First-principles data

hydroxylated (101) face of α-cristobalite SiO₂ with 4.9 OH nm⁻² present as single silanols, band of the antisymmetric Hf-O stretch of OH bonded to Hf (one mode per cell) at the reacting site before the step Hf-O-H* + SiH3(NiPr2) → Hf-O-SiH3* + HNiPr2 (earlier: HfCl4 binds at O-H and loses Cl as HCl, then H2O replaces the grafted group's Cl with OH, releasing HCl (three times)), simulation cell of 1.6 nm²
functional: rev-vdW-DF2
remark: not checked against measurements; less sure, as it couples to atoms that were held
surface-normal component of the infrared intensity per cell: 0.4 km/mol

(2×1) reconstruction of clean Si(001), band of the rock of PH2 bonded to Si (one mode per cell) at the reacting site after the step PH3(g) → PH2* + H* (at the two atoms of one dimer (bare Si and bare Ge)), simulation cell of 2.4 nm²
functional: r²SCAN+rVV10
remark: not checked against measurements; this method's intensities are noisy on Si and Ge, and weak ones by twofold or more; the product may have lower forms
surface-normal component of the infrared intensity per cell: 1.8 km/mol